We ran ωB97M-V/SMD//B3LYP-D4 on the first transition state in the aqueous cleavage of the Si-O bond of Si(OSiH3)2(OH)-OSiH3 (a cluster model of SiO2) by F⁻ with NH4⁺ (3 further explicit waters, etchant at 1 mol/L, its parts already together, associative path; at this point: Si-F forms) and found that its Si-O WBO (bond to leaving group) is 0.70, its central Si atomic charge (IAO) is 1.89 e, its IAO partial charge of the leaving oxygen atom is -1.01 e and its bond order (Wiberg) of the nascent Si–F bond is 0.20. When the fourth intermediate in the aqueous cleavage of the Si-O bond of Si(OSiH3)F2-OSiH3 (a cluster model of SiO2) by H2PO4⁻ (3 further explicit waters, etchant at 1 mol/L, associative path; at this point: adduct) is calculated with ωB97M-V/SMD//B3LYP-D4, the Si-O WBO (bond to leaving group) is 0.37, the central Si atomic charge (IAO) is 1.89 e and the IAO partial charge of the leaving oxygen atom is -0.83 e. When the second transition state in the aqueous cleavage of the Si-O bond of Si(OH)3-OH by H2PO4⁻ (3 further explicit waters, etchant at 1 mol/L, associative path; at this point: Si-O breaks) is calculated with ωB97M-V/SMD//B3LYP-D4, the Si-O WBO (bond to leaving group) is 0.23, the central Si atomic charge (IAO) is 1.90 e and the IAO partial charge of the leaving oxygen atom is -0.73 e. We ran ωB97M-V/SMD//B3LYP-D4 on the third transition state in the aqueous cleavage of the Si-O bond of Si(OH)2F-OSi(OH)3 (a cluster model of SiO2) by water (helped by H2PO4⁻) (3 further explicit waters, etchant at 1 mol/L, associative path; at this point: H transfer) and found that its Si-O WBO (bond to leaving group) is 0.42, its central Si atomic charge (IAO) is 1.91 e and its IAO partial charge of the leaving oxygen atom is -0.93 e. When the second intermediate in the aqueous cleavage of the Si-O bond of Si(OH)-O at a corner of the prism Si6O9, on the edge between its two triangles, whose other corners bear H (a cluster model of SiO2) by acid hydrolysis with H3O⁺ (3 further explicit waters, etchant at 1 mol/L, associative path; at this point: adduct) is calculated with ωB97M-V/SMD//B3LYP-D4, the Si-O WBO (bond to leaving group) is 0.39, the central Si atomic charge (IAO) is 1.89 e and the IAO partial charge of the leaving oxygen atom is -0.84 e. When the first intermediate in the aqueous cleavage of the Si-O bond of Si(OH)3-OGa(OH)2(H2O) (a cluster model of a silicate of Ga) by water (helped by H3PO4) (3 further explicit waters, etchant at 1 mol/L, associative path; at this point: adduct) is calculated with ωB97M-V/SMD//B3LYP-D4, the Si-O WBO (bond to leaving group) is 0.72, the central Si atomic charge (IAO) is 1.88 e and the IAO partial charge of the leaving oxygen atom is -0.99 e. When the second transition state in the aqueous cleavage of the Si-O bond of Si(OH)3-OTi(OH)3 (a cluster model of a silicate of Ti) by F⁻ (3 further explicit waters, etchant at 1 mol/L, associative path; at this point: Si-O breaks) is calculated with ωB97M-V/SMD//B3LYP-D4, the Si-O WBO (bond to leaving group) is 0.24, the central Si atomic charge (IAO) is 1.93 e and the IAO partial charge of the leaving oxygen atom is -0.76 e. We ran ωB97M-V/SMD//B3LYP-D4 on the first transition state in the aqueous cleavage of the Si-O bond of Si(OSiH3)2F-OSiH3 (a cluster model of SiO2) by water (helped by NH4⁺) (3 further explicit waters, etchant at 1 mol/L, associative path; at this point: Si-O forms) and found that its Si-O WBO (bond to leaving group) is 0.70, its central Si atomic charge (IAO) is 1.95 e, its IAO partial charge of the leaving oxygen atom is -1.01 e and its bond order (Wiberg) of the nascent Si–O bond is 0.21.